Pm-3m YB6(110) on Fm-3m AgCl(100)
functional: r²SCAN+rVV10
remark: this method failed a lab check: work of separation
work of separation: 1.49 J/m²

TiSi2 (010) (Cmcm)/cubic InP (110) stack
functional: r²SCAN+rVV10
remark: this method failed a lab check: work of separation
work of separation: 1.79 J/m²

CoAl (110)/Bi2O3 (010) (bismite structure)
functional: r²SCAN+rVV10
remark: the interface didn't stay intact; this method failed its lab check
work of separation: 1.17 J/m²
work of adhesion (at most twice the metal's surface energy): 1.17 J/m²
contact angle: 124 degrees

Pd (111)/Mg-terminated KMgF3 (001) (cubic perovskite structure)
functional: r²SCAN+rVV10
remark: this method failed a lab check: a work of adhesion's change between two substrates
work of separation: 0.62 J/m²
work of adhesion (at most twice the metal's surface energy): 0.62 J/m²
contact angle: 132 degrees

Y (0001)/Ti-terminated Ti2AlC (0001) (211 MAX structure)
functional: r²SCAN+rVV10
work of separation: 3.11 J/m²
work of adhesion (at most twice the metal's surface energy): 2.42 J/m²
contact angle: 0 degrees
spacing: 2.85 Å

cubic SrN2O6 (111)/hexagonal GaS (0001) stack
functional: r²SCAN+rVV10
work of separation: 0.17 J/m²
shortest distance across: 3.15 Å
interface dipole: 0.17 eV

CrB-type NiB (111)/cubic PtAl (100) stack
functional: r²SCAN+rVV10
work of separation: 2.68 J/m²
shortest distance across: 2.08 Å
contact potential: 0.84 eV

cubic SiGe (110)/cubic GaAs (110) stack
functional: r²SCAN+rVV10
work of separation: 2.30 J/m²
shortest distance across: 2.39 Å
interface dipole: 0.24 eV

cubic Mo3Ga (100)/hexagonal TaB2 (10-12) stack
functional: r²SCAN+rVV10
work of separation: 4.08 J/m²
shortest distance across: 2.20 Å
contact potential: -0.03 eV

hexagonal TaSi2 (10-10)/tetragonal CaMoO4 (112) stack
functional: r²SCAN+rVV10
remark: this method failed a lab check: work of separation
work of separation: 1.27 J/m²

trigonal SnSe2 (0001)/hexagonal WS2 (0001) stack
functional: r²SCAN+rVV10
work of separation: 0.28 J/m²
shortest distance across: 3.48 Å
interface dipole: -0.04 eV

Ir (001)/MgTiO3 (0001) (ilmenite structure)
functional: r²SCAN+rVV10
remark: this method failed a lab check: a work of adhesion's change between two substrates
work of separation: 0.97 J/m²
work of adhesion (at most twice the metal's surface energy): 0.97 J/m²
contact angle: 137 degrees

tetragonal AlInP2 (112) [zincblende (110)]/tetragonal Si3Ge (112) [diamond structure (110)] stack
functional: r²SCAN+rVV10
work of separation: 2.56 J/m²
shortest distance across: 2.27 Å
interface dipole: -0.33 eV

trigonal Sb2Te (0001)/λ-LaBO3 (011) stack
functional: r²SCAN+rVV10
remark: this method failed a lab check: work of separation
work of separation: 0.31 J/m²

chalcopyrite CuAlTe2 (103)/tetragonal CuInSe2 (103) stack, coincidence cell 2
functional: r²SCAN+rVV10
work of separation: 1.42 J/m²
shortest distance across: 2.41 Å
interface dipole: 0.23 eV

cubic Laves phase YPt2 (110)/cubic LuRh2 (110) stack
functional: r²SCAN+rVV10
work of separation: 4.37 J/m²
shortest distance across: 2.64 Å
contact potential: -1.22 eV